1. AuNb7 [P4/mmm], neutral gold antisite on the niobium site (site 2 of 3), 32-atom simulation cell, Au-rich chemical potentials: HSE (remark: doubtful: it includes the strain energy of another functional's geometry) formation energy E_f 0.5 eV
2. AlLa2Pd3Si4 [P-4m2]: GGA-PBEsol mean density of states in a window of roughly ±0.4 eV centred on EF 0.336 states/eV per atom
3. Au4BiInSb2 [I4/mmm]: GAM mean density of states in a window of roughly ±0.4 eV centred on EF 0.464 states/eV per atom
4. La4Se5Y [I4/m]: r2SCAN+SOC mean density of states in a window of roughly ±0.2 eV centred on EF 0.549 states/eV per atom